According to MEAM (force field), PtCu6 (C2/m) has a bulk modulus K of 154 GPa.
According to PET-MAD-S 1.6 (machine-learned potential), cubic lithium zinc antimonide has a bulk modulus K of 43 GPa.